molybdenum (Mo) (space group Im$\bar{3}$m, no. 229), Ti randomly substituted for Mo, defect-to-lattice-site ratio 6.0:100 by DFT (PBEsol) -> typical spacing from one titanium atom to the closest other titanium atom 3.20 Å, typical separation of Ti from its nearest Mo neighbour 2.70 Å, typical spacing from one molybdenum atom to the closest other molybdenum atom 2.69 Å